DFT results

crystal  case  method  remark  acid ionization constant (pK_a) at 25 °C
formation of neutral [Co(C2O4)(OH)(H2O)3] and H⁺ from the [Co(C2O4)(H2O)4]⁺ cation in water  ligand, in any protonation state: oxalate  r²SCAN-D4/SMD//B3LYP-D4 with no outer waters and a literature proton hydration energy  the same calculation in ωB97M-V/SMD missed its lab check; the method's mean absolute error on like measurements is 4.0 log units  -0.5